## Co2YLa (#38), (010) slab, 8.0 Å thick film
HSE06 results
remark: doubtful: it includes the strain energy of another functional's geometry
surface energy per unit area: 1.03 J/m2

## Bi4Y5Se (#87), (100) slab, 14.5 Å thick film
vdW-DF-cx results
remark: doubtful: it includes the strain energy of another functional's geometry
surface energy per unit area: 0.96 J/m2

## AgNa2Cl3 (#71), (010) slab, 11.1 Å thick film
PBEsol+D3(BJ) results
remark: doubtful: it includes the strain energy of another functional's geometry
surface energy per unit area: 0.43 J/m2

## In4PAs3 (#31), (100) slab, 4.3 Å thick film
PBEsol results
surface energy per unit area: 0.49 J/m2

## Pt3Mn (#194), (0001) slab, 9.0 Å thick film
HSE06 results
remark: doubtful: it includes the strain energy of another functional's geometry
surface energy per unit area: 1.54 J/m2

## LiN3 (#166), (11-20) slab, 9.7 Å thick film
sX-LDA results
remark: doubtful: it includes the strain energy of another functional's geometry
surface energy per unit area: 0.23 J/m2

## Pt4CuAl3 (Fmmm), (100) surface, 9.9 Å film
HSE06 results
remark: doubtful: it includes the strain energy of another functional's geometry
surface energy per unit area: 1.81 J/m2

## Ga3IrMg3Ge2 (#189), (10-10) slab, 5.9 Å thick film
MACE-MPA-0 (machine-learned potential) results
surface energy per unit area: 0.71 J/m2

## ZrSe2 (#29), (100) slab, 10.0 Å thick film
rev-vdW-DF2 results
remark: doubtful: it includes the strain energy of another functional's geometry
surface energy per unit area: 0.92 J/m2

## Ni8Sb (#139), (100) slab, 11.3 Å thick film
HSE06 results
remark: doubtful: it includes the strain energy of another functional's geometry
surface energy per unit area: 1.51 J/m2

## TaHfScO6 (#102), (100) slab, 9.6 Å thick film
HSE06 results
surface energy per unit area: 1.22 J/m2

## In4PdY5 (#123), (110) slab, 7.4 Å thick film
r²SCAN results
surface energy per unit area: 0.98 J/m2

## Zn2Cd3Te5 (#8), (010) slab, 6.7 Å thick film
BEEF-vdW results
remark: doubtful: it includes the strain energy of another functional's geometry
surface energy per unit area: 0.27 J/m2

## Ni2PdCo2 (#166), (10-11) slab, 6.6 Å thick film
EAM (force field) results
surface energy per unit area: 1.90 J/m2

## NiPt2Co2Fe5 (#99), (110) slab, 5.7 Å thick film
r²SCAN+rVV10 results
remark: doubtful: it includes the strain energy of another functional's geometry
surface energy per unit area: 2.64 J/m2

## GaO (#92), (001) slab, 6.7 Å thick film
r²SCAN+SOC results
surface energy per unit area: 1.72 J/m2